CKNSe in P2$_{1}$/c, Na$_{K}$ center, substituted fraction x = 1/8 / PBEsol (remark: doubtful: the cell isn't fully relaxed) / theoretical maximum gap around the Fermi energy: 3.625 eV / theoretical HOMO-LUMO gap: 3.625 eV
CaNiSi$_{3}$ in I4mm, neutral v$_{Ca}$ center, 25 atoms per supercell, pure elements as reference / r2SCAN+rVV10 / formation energy E$_{f}$: 3.3 eV
InNi$_{3}$Pd$_{3}$Sn in Pm / MACE-MPA-0 (machine-learned potential) / Voigt–Reuss–Hill shear modulus: 45.20 GPa / modulus of elasticity (Hill average): 122.1 GPa / frequency of the highest optical mode at Γ in the computed cell: 210.9 cm⁻¹ / energy of mixing ΔE$_{mix}$ (reference states: Ni$_{6}$InSn and Pd$_{6}$InSn, both in space group P$\bar{6}$m2): 33.58 meV atom⁻¹ / Poisson's ratio ν$_{H}$ in the Hill approximation: 0.351 / longitudinal sound velocity v$_{l}$ (polycrystalline): 4.394 km/s
Ta3W2 in I4/mmm, neutral Ta-on-W antisite, 25-atom cell / r²SCAN / average outward displacement of the defect's nearest neighbors: 0.029 Å / maximum host-atom displacement: 0.032 Å
As$_{2}$In$_{3}$Sb in P$\bar{3}$m1, neutral Sb$_{As}$ center, supercell of 24 atoms / MS-PBEl / average DOS within approximately ±0.4 eV of the Fermi level: 0.470 states/eV per atom
molybdenum mononitride in P6$_{3}$/mmc, Au$_{Mo}$ center (site 2 of 2), substituted fraction x = 1/16 / HSE12 / average DOS within approximately ±0.4 eV of the Fermi level: 0.267 states/eV per atom
Hf$_{4}$S$_{5}$Se$_{5}$Zr in Cm / MACE-MPA-0+D3(BJ) (machine-learned potential) / Voigt–Reuss–Hill shear modulus: 24.53 GPa / modulus of elasticity (Hill average): 59.87 GPa / Poisson's ratio ν$_{H}$ in the Hill approximation: 0.220
Ti6C3N2 in C2/m / PET-OMat-S (machine-learned potential) / average volume per atom: 11 Å³/atom
α-divanadium pentoxide in Pmmn, Mn$_{V}$ center, 6.25% Mn-doped / PBEsol / total magnetization of the cell: 2 Bohr magnetons / maximum site-projected spin moment: 1.343 Bohr magnetons
Co$_{4}$Pt$_{2}$TaTi in Pmm2, neutral Ti$_{Ta}$ center, 32 atoms per supercell, pure elements as reference / r2SCAN+rVV10 (remark: doubtful) / formation energy E$_{f}$: -0.8 eV
ordered Al$_{0.5}$Ga$_{0.5}$O in Imm2 / PBEsol / theoretical band gap E$_{g}$: 2.6 eV
Cu$_{2}$MnNi in P4/mmm / PBEsol / average DOS within approximately ±0.4 eV of the Fermi level: 0.527 states/eV per atom / electron spin polarization in an energy window around E$_{F}$: -42.17 % / maximum site-projected spin moment: 3.583 Bohr magnetons
HfN$_{2}$Sc$_{2}$ in R$\bar{3}$m, neutral v$_{Sc}$ center, supercell of 35 atoms / AM05 / average DOS within approximately ±0.4 eV of the Fermi level: 0.538 states/eV per atom
AlAu$_{5}$Pd$_{6}$ (0 0 1) surface in Immm, 18.7 Å thin film / r2SCAN+SOC / vacuum work function: 5.1 eV
HgMgSe$_{4}$Zn$_{2}$ in I$\bar{4}$2m, Cu$_{Zn}$ center, substituted fraction x = 1/8 / HSE06 (remark: doubtful) / total magnetization of the cell: 1 Bohr magnetons / maximum site-projected spin moment: 0.252 Bohr magnetons
Cd$_{3}$CsLiO$_{4}$ in Cm / HSE06 / theoretical E$_{g}$^dir: 2.317 eV
Ni8InAu3Zn4 in Immm / EV93 / average DOS within approximately ±0.4 eV of the Fermi level: 0.677 states/eV per atom
Ga$_{5}$SnTi$_{4}$ (1 1 0) surface in P4/m, 13.4 Å thin film / r²SCAN / surface energy γ: 2.0 J m⁻²
AlAu$_{2}$Hf$_{3}$ in Fd$\bar{3}$m, Cu$_{Au}$ center, substituted fraction x = 1/8 / mBEEF (remark: doubtful: it includes the strain energy of another functional's geometry) / substitution energy: 0.8 eV
GaRh$_{3}$ (1 1 1) surface in Pm$\bar{3}$m, 13.1 Å thin film / BEEF-vdW / average DOS within approximately ±0.2 eV of the Fermi level: 1.283 states/eV per atom
HfCoGe in P4/nmm / BEEF-vdW / average DOS within approximately ±0.4 eV of the Fermi level: 0.721 states/eV per atom
HfPt$_{2}$S$_{3}$Se$_{3}$ in Cm, atomically thin sheet, 1 monolayer / SCAN+rVV10 (remark: doubtful) / conduction band minimum below the vacuum level: 4.8 eV
CuTi$_{3}$ in Pm$\bar{3}$n, neutral C$_{i}$ center, in the titanium-rich limit, using a cell of 32 atoms / HSE06 (remark: doubtful: it includes the strain energy of another functional's geometry) / formation energy E$_{f}$: 0.2 eV
In$_{4}$Pd$_{5}$Pt$_{4}$ in P$\bar{1}$, Al$_{In}$ center, substituted fraction x = 1/8 / r²SCAN / lattice parameter a: 4.097 Å / cell parameter along the b axis: 7.449 Å / lattice parameter c: 7.476 Å / average nearest-neighbor distance at the 12-coordinate dopant site: 2.817 Å / relative change in volume per atom: -1.279 %